Computed values

crystal  symmetry  case  functional  cell volume per atom [Å³/atom]
MgGeNP  P3m1  -  DFT-r2SCAN  16.8
WAg  Pm-3m  -  r²SCAN+rVV10  16.2
SnHfO₃  R3̄  biaxially strained by -3% in the (0001) plane  rev-vdW-DF2  16.8
Ti₂SiGe  P2/m  biaxially strained by -1.5% in the (001) plane  DFT-PBE  15.4